Computed values

r2SCAN+rVV10 predicts that a (001)-oriented surface of cesium iridium arsenide CsIr2As2 in I4/mmm, no. 139 has a WF of 1.62 eV.
DFT-r2SCAN gives the sodium thorium sulfide NaTh2S3 in R-3m, no. 166 (remark: the magnetic order is undecided) a largest local moment of 0.16 μB, a magnetization of 0.00 T, an absolute value of the spin polarization at E_F of 0.00 % and a ferromagnetic stabilization energy relative to the lowest competing magnetic order of 0.0 meV per magnetic atom.
r2SCAN+U gives Ti16Fe12Ca3LiO48 in Fmm2, no. 42 a volume of 10.4 Å^3/atom.
DFT-r2SCAN gives SrIr2B2 in Fddd a net magnetic moment μ of 0.00 μ_B/atom.
DFT-HSE06 gives Al2Sc2La3BO12 in I4_1/acd, no. 142 a ΔE_f of -3.37 eV atom⁻¹.
a hydrogen-like model (on r2SCAN+rVV10's band mass) gives V_N in zinc gallium tin nitride ZnGa2SnN4 in Pc, no. 7 (remark: a hydrogen-like estimate) a donor level below the CBM (DD-RSH-CAM) of 0.02 eV.
DFT-HSE06 predicts that SrAl2Te4 in I422 has a calculated E_g of 2.16 eV.
DFT-r2SCAN predicts that CuAlPO4F in P-1, no. 2 has a bulk modulus B of 101 GPa.